Calculated properties

[GFN1-xTB (tight binding)] trigonal Si₂CGe (space group P3m1, No. 156): electronic density of states near the Fermi level (within about 0.4 eV) = 0.100 states/eV per atom
[MACE-MPA-0 (machine-learned potential)] rhombohedral TiAlGa₂O₆ (space group R3, No. 146): compression modulus = 191 GPa
[PBE] Sb₄SSe₅, neutral S-on-Se antisite (site 1 of 3) in a sheet, 20-atom cell, from the pure elements (remark: doubtful: it includes the strain energy of another functional's geometry): defect formation enthalpy ΔHf = -0.1 eV
[HSE06] Ge3Si3N8 (space group Pm): calculated widest gap in the density of states around EF = 4.519 eV, calculated highest occupied to lowest unoccupied eigenvalue gap = 4.519 eV
[r2SCAN+SOC] hexagonal NbMoN₂ (space group P6̄m2, No. 187), W replacing Nb, 1 in 8 (remark: doubtful: it includes the strain energy of another functional's geometry): energy of substitution = 2.0 eV
[SCAN] trigonal NbWAl₁₀ (space group P312, No. 149) (remark: doubtful): electronic density of states near the Fermi level (within about 0.4 eV) = 0.271 states/eV per atom
[RPBE] MgTe3 (space group P-421m), (100) surface, 7.8 Å film (remark: doubtful: the cells may differ in a second way, such as a distortion that only some of them made, so their differences needn't come from the stated change): E_vac − E_CBM = 4.4 eV
[HSE06@PBE] Hf3ZrO8 (space group I-42m), neutral O vacancy (4-fold site), 24-atom cell: calculated widest gap in the density of states around EF = 3.472 eV, calculated highest occupied to lowest unoccupied eigenvalue gap = 2.140 eV
[PBE] chalcopyrite MgSiP₂, neutral P monovacancy, 32-atom cell: net spin magnetic moment per cell = 0.925 Bohr magnetons, maximum site-projected spin moment = 0.095 Bohr magnetons
[r²SCAN] orthorhombic WNbO₄ (space group Cmmm, No. 65): atomic volume = 11 A^3/atom
[LDA] tetragonal Ta₄SeS (space group P4mm, No. 99): electronic density of states near the Fermi level (within about 0.2 eV) = 0.520 states/eV per atom
[PBE] trigonal Ir₂ZnSi₂(0001) slab (space group P3̄m1, No. 164), 16.5 Å film: calculated electronic band gap = 0.0 eV
[PBEsol] zinc-blende CdS (space group F-43m), (110) surface, 8.3 Å film: surface energy = 0.4 J m⁻²
[PBE] hexagonal NbMoB₄(112̄0) slab (space group P6/mmm, No. 191), 7.7 Å film (remark: doubtful: it includes the strain energy of another functional's geometry): surface energy = 2.3 J m⁻²
[MACE-MPA-0 (machine-learned potential)] Ti3HfCN3 (space group R3m), neutral Hf vacancy, 32-atom cell, from the pure elements: defect formation enthalpy ΔHf = 4.9 eV
[HSE06] WSeTe, neutral Se monovacancy in a sheet, 36-atom cell: calculated widest gap in the density of states around EF = 1.593 eV, calculated highest occupied to lowest unoccupied eigenvalue gap = 1.593 eV
[rev-vdW-DF2] trigonal Nb₂W₂Se₅Te₃ (space group P3m1, No. 156), neutral Se monovacancy (site 5 of 5), 36-atom cell, from the pure elements: defect formation enthalpy ΔHf = 2.8 eV
[PBEsol] rhombohedral Cs₂BrCl(112̄0) slab (space group R3̄m, No. 166), 5.0 Å film: IP = 5.5 eV
[r²SCAN] SiO2 (space group P6322), neutral Si vacancy, 36-atom cell: net spin magnetic moment per cell = 4 Bohr magnetons, maximum site-projected spin moment = 0.847 Bohr magnetons
[PET-OMAD-S (machine-learned potential)] rhombohedral Cd₃GeS₄ (space group R3m, No. 160), Ga replacing Ge, 1 in 4: energy of substitution = -0.2 eV
[HSE03] monoclinic W₄Se₅S₃ (space group Cm, No. 8), neutral S-on-W antisite (site 4 of 4), 24-atom cell: calculated widest gap in the density of states around EF = 0.386 eV, calculated highest occupied to lowest unoccupied eigenvalue gap = 0.143 eV
[r2SCAN+rVV10] monoclinic Sb₄SSe₂Te₃ (space group Cm, No. 8) (remark: doubtful: the gap is so narrow that the bands may be inverted): harmonic mean of the directional hole effective masses = 0.107 m0
[PBE] FeB-type TiSi: atomic volume = 15 A^3/atom
[PBE] hexagonal ZrSiC₂ (space group P6₃mc, No. 186): calculated smallest valence-to-conduction band gap at the same k-point = 0.898 eV